Q: What does PBE give for the (001) surface of FeB-type TiB (4.5 Å film)?
A: The work function φ is 3.86 eV.

Q: What does PBEsol give for the (001) surface of orthorhombic NiGe [Pnma] (11.5 Å film)?
A: The work function φ is 4.45 eV.

Task: estimate the optB88-vdW result for a (001) thin film of Hf3C2N (about 14 Å thick, with Si for the outermost C).
Answer: work function φ 4.27 eV

Q: What does PBEsol give for the (111) surface of L12 AuCu3 (12.9 Å film)?
A: The work function φ is 4.99 eV.

Task: estimate the PBE result for a (001) film of ZrNi (about 8 Å thick).
Answer: work function φ 3.89 eV

Task: estimate the SCAN result for the (100) surface of orthorhombic PdSn (12.3 Å film).
Answer: work function φ 4.47 eV

Q: What does PBEsol give for the (10-10) surface of HfMnGe [P-62m] (5.7 Å film)?
A: The work function φ is 3.81 eV.

Q: What does PW91 give for the neutral Te vacancy (6-fold site) in a sheet of Sb2Te3 (under -2% of biaxial strain in its plane, 45-atom cell)?
A: The work function φ is 4.21 eV.

Task: estimate the PBEsol result for the (100) surface of LaIrSi3 [I4mm] (4.3 Å film).
Answer: work function φ 4.22 eV

Q: What does PBEsol give for the (110) surface of TiCoCu2 [Pmmm] (8.7 Å film) (remark: doubtful)?
A: The work function φ is 4.46 eV.

Task: estimate the PBEsol result for the (101) surface of PtAu [P4/mmm] (9.1 Å film).
Answer: work function φ 5.32 eV

Task: estimate the PBEsol result for the (100) surface of CoFe [Cmmm] (5.6 Å film).
Answer: work function φ 4.25 eV

Q: What does PW91 give for a (0001) thin film of Al3Ni2 (about 10 Å thick, with Ti for the outermost Al)?
A: The work function φ is 1.75 eV.

Task: estimate the PW91 result for a (101) thin film of Al2Cu (about 10 Å thick, with Ir for the outermost Cu).
Answer: work function φ 4.56 eV

Task: estimate the r2SCAN result for the (100) surface of eta2-AlCu (13.9 Å film).
Answer: work function φ 3.99 eV

Task: estimate the LDA result for a P-on-Te substitution in a sheet of PtTe2 (4.17% P).
Answer: work function φ 4.79 eV

In the lab, PbS (Fm-3m) shows a work function of 4.8 eV.
Task: estimate the r2SCAN result for the (110) surface of galena (PbS) [Fm-3m] (6.4 Å film).
Answer: work function φ 4.36 eV

Q: What does LDA give for the (100) surface of HfCoNiSi2 [I-4m2] (5.5 Å film) (remark: doubtful)?
A: The work function φ is 4.61 eV.

Q: What does PBEsol give for the (10-10) surface of NiFe [R-3m] (3.6 Å film)?
A: The work function φ is 4.68 eV.

Task: estimate the LDA result for the (100) surface of NbAs [I41md] (8.6 Å film).
Answer: work function φ 4.82 eV

Q: What does r2SCAN+rVV10 give for the (100) surface of Ti2Mo2CN [I-4m2] (8.4 Å film)?
A: The work function φ is 3.99 eV.

Q: What does PBE give for a two-dimensional structure of NbS2?
A: The work function φ is 6.03 eV.

Q: What does r2SCAN+D4 give for the (001) surface of rock salt LaSb (13.1 Å film)?
A: The work function φ is 3.87 eV.

Q: What does PBE+D3(BJ) give for the (001) surface of CrB-type CaSi (5.8 Å film)?
A: The work function φ is 3.41 eV.

Q: What does PBE give for the (110) surface of ScTaMnCo [P4mm] (6.5 Å film) (remark: doubtful)?
A: The work function φ is 4.15 eV.

Task: estimate the PBEsol result for the (010) surface of CoNiSi2 [Pmc21] (11.5 Å film).
Answer: work function φ 4.26 eV

Task: estimate the PBEsol result for a (001) thin film of AuSn4 (about 10 Å thick, with Bi for the outermost Sn).
Answer: work function φ 3.90 eV

Q: What does r2SCAN give for the (100) surface of WRuO4 [Cmmm] (10.2 Å film)?
A: The work function φ is 5.71 eV.

Q: What does PBEsol+SOC give for the (110) surface of CsCl-type HfRu (13.6 Å film)?
A: The work function φ is 4.34 eV.

Q: What does PBE give for the (001) surface of ReSTe [F-43m] (15.0 Å film)?
A: The work function φ is 4.70 eV.

Task: estimate the PBE+D3(BJ) result for a two-dimensional structure of 4H(b)-TaSe2 (5 layers).
Answer: work function φ 4.70 eV

Q: What does PBEsol give for the (010) surface of CrNb2CN2 [Imm2] (8.6 Å film)?
A: The work function φ is 3.54 eV.